Simulation summary

## PtS2 in R-3m, no. 166, mobile holes (h⁺)
HSE06+SOC results
thermopower at 300 K for a doping level of 1e+18 cm⁻³: 692 μV/K
thermopower at 300 K for a doping level of 1e+19 cm⁻³: 493 μV/K
thermopower at 300 K for a doping level of 1e+20 cm⁻³: 295 μV/K
thermopower at 300 K for a doping level of 1e+21 cm⁻³: 104 μV/K

## Ca3SbAs in Pmmn, no. 59, conduction electrons
HSE06+SOC results
thermopower at 300 K for a doping level of 1e+18 cm⁻³: -413 μV/K
thermopower at 300 K for a doping level of 1e+19 cm⁻³: -228 μV/K
thermopower at 300 K for a doping level of 1e+20 cm⁻³: -128 μV/K
thermopower at 300 K for a doping level of 1e+21 cm⁻³: -51 μV/K

## YLiKF5 in P2_1/c, no. 14, mobile holes (h⁺)
r2SCAN+SOC results
remark: The holes are so heavy that they may hop rather than move in bands, which the calculation assumes
thermopower at 300 K for a doping level of 1e+18 cm⁻³: 795 μV/K
thermopower at 300 K for a doping level of 1e+19 cm⁻³: 596 μV/K
thermopower at 300 K for a doping level of 1e+20 cm⁻³: 398 μV/K
thermopower at 300 K for a doping level of 1e+21 cm⁻³: 195 μV/K

## TeO2 in P-1, no. 2, mobile holes (h⁺)
r2SCAN+SOC results
thermopower at 300 K for a doping level of 1e+18 cm⁻³: 714 μV/K
thermopower at 300 K for a doping level of 1e+19 cm⁻³: 515 μV/K
thermopower at 300 K for a doping level of 1e+20 cm⁻³: 318 μV/K
thermopower at 300 K for a doping level of 1e+21 cm⁻³: 126 μV/K

## AlK3O3 in C2/m, no. 12, mobile holes (h⁺)
r2SCAN+SOC results
remark: The holes are so heavy that they may hop rather than move in bands, which the calculation assumes
thermopower at 300 K for a doping level of 1e+18 cm⁻³: 786 μV/K
thermopower at 300 K for a doping level of 1e+19 cm⁻³: 588 μV/K
thermopower at 300 K for a doping level of 1e+20 cm⁻³: 390 μV/K
thermopower at 300 K for a doping level of 1e+21 cm⁻³: 195 μV/K

## dolomite CaMg(CO3)2 in R-3, electrons
HSE06+SOC results
thermopower at 300 K for a doping level of 1e+18 cm⁻³: -588 μV/K
thermopower at 300 K for a doping level of 1e+19 cm⁻³: -390 μV/K
thermopower at 300 K for a doping level of 1e+20 cm⁻³: -198 μV/K
thermopower at 300 K for a doping level of 1e+21 cm⁻³: -66 μV/K

## MgNa4Si2Se6 in C2, no. 5, conduction electrons
HSE06+SOC results
thermopower at 300 K for a doping level of 1e+18 cm⁻³: -568 μV/K
thermopower at 300 K for a doping level of 1e+19 cm⁻³: -371 μV/K
thermopower at 300 K for a doping level of 1e+20 cm⁻³: -187 μV/K
thermopower at 300 K for a doping level of 1e+21 cm⁻³: -54 μV/K

## SnHgCuAgS4 in I-4, no. 82, conduction electrons
HSE06+SOC results
thermopower at 300 K for a doping level of 1e+18 cm⁻³: -221 μV/K
thermopower at 300 K for a doping level of 1e+19 cm⁻³: -78 μV/K
thermopower at 300 K for a doping level of 1e+20 cm⁻³: -24 μV/K